Calculated properties

Compound	Symmetry	Case	Method	Result
monoclinic Ag$_4$SiSe$_4$	Cm	cobalt-on-silver substitution (site 2 of 3), on 1 of 16 sublattice sites	PBEsol	net spin moment of the cell 2.074 μB; largest spin moment on one atom 1.593 μB
tetragonal PtGaSi	P4/nmm	-	r²SCAN	lattice constant a 4.078 Å; lattice constant c 5.995 Å